Formula, Symmetry, Theory, Bulk elastic modulus [GPa]
rhombohedral ZnAlSbSe, R3m, r2SCAN+rVV10, 58
LiMoO2, I41/amd, r2SCAN+U, 136